Simulation summary

## Br/Si(100) at a coverage of 8.5 nm⁻² (substrate initially bare with p(2×2) buckled dimers), recoil ejection of SiBr3 from the surface, one run with SiBr3 recoiling as a unit at an initial 2.623 eV along the outward normal, bound to the surface by 1 Si–Si bond, its Si starting 1.48 Å below the uppermost atom, 1.18 nm² supercell at 0 K
r2SCAN molecular dynamics results
remark: may be off, as the trajectory didn't conserve energy well
greatest force pulling the SiBr3 back: 1.86 eV/Å
rise of the SiBr3 at the greatest force: 1.26 Å
angle of its flight from the normal (as the SiBr3 comes clear): 19 degrees
kinetic energy of its lateral motion (as the SiBr3 comes clear): 0.01 eV
kinetic energy of its rotation and vibration (as the SiBr3 comes clear): 0.02 eV
kinetic energy of the slab (as the SiBr3 comes clear): 0.42 eV